First-principles data

[DFT-r2SCAN] ScCo4Al3 (space group P4/mmm, #123): stiffness coefficient c11 = 301 GPa, stiffness coefficient c12 = 42.6 GPa, stiffness coefficient c13 = 76.4 GPa, stiffness coefficient c33 = 295 GPa, stiffness coefficient c44 = 121 GPa, stiffness coefficient c66 = 98.9 GPa
[DFT-r2SCAN] V4Pd5 (space group I4/mmm, #139): DOS(E_F) = 0.64 per eV per atom